* InGaZnO4 (amorphous), Zn atom (bonded to 4 O; 3.44 Å from the defect) at interstitial H (charge -1; as H on metal; nearest metals In at 1.8 Å, In at 1.9 Å, Ga at 3.1 Å, Ga at 3.2 Å and Zn at 3.4 Å): DFT-r2SCAN (remark: not checked against measurements; a learned potential made the glass; usually not the lowest form at this charge; includes a lasting rearrangement of the glass; without the cell's charged background, about 0.2 eV higher per unit of positive charge; with the core hole its sign may differ) initial-state Zn 1s core-level binding energy shift relative to the Zn average in the defect-free film -0.11 eV, initial-state Zn 1s core-level shift (CLS) from the same atom's binding energy in the pristine structure -0.07 eV